## AlN:Te (P6₃mc) with [Te] = 6.7×10²⁰ cm⁻³ (1.39% of N sites), neutral dopants repeated periodically, r2SCAN lattice constants of the undoped host, site symmetry m (C$_{s}$), SOC neglected
r²SCAN results
remark: not checked against measurements; the valence band edge is ill-defined
calculated second-lowest majority-spin impurity band in the forbidden gap, mean energy relative to the valence band edge: 3.83 eV
calculated onset of the second-lowest majority-spin impurity band in the band gap above the VBM: 3.72 eV
calculated upper band edge of the second-lowest majority-spin defect band in the gap, relative to the valence band top: 3.87 eV
occupation of the second-lowest majority-spin in-gap impurity band: 100 %
Te weight of the second-lowest majority-spin in-gap impurity band: 0.0 %
2nd-lowest majority-spin in-gap IB weight on Te's neighbors: 24 %

## InAlP2 (P-4m2) with C on 12.5% of the In sites (1.4×10²¹ cm⁻³), ordered alloy, periodic array of neutral dopants, at the undoped r2SCAN lattice, site symmetry m, no spin-orbit coupling
TASK on r2SCAN geometries results
remark: not checked against measurements; another form is close in energy, and other methods may prefer it; the valence band edge is ill-defined
calculated second-lowest majority-spin impurity band in the forbidden gap, mean energy relative to the valence band edge: 2.28 eV
calculated onset of the second-lowest majority-spin impurity band in the band gap above the VBM: 1.90 eV
calculated upper band edge of the second-lowest majority-spin defect band in the gap, relative to the valence band top: 2.49 eV
occupation of the second-lowest majority-spin in-gap impurity band: 0.0 %
C weight of the second-lowest majority-spin in-gap impurity band: 15 %
2nd-lowest majority-spin in-gap IB weight on C's neighbors: 34 %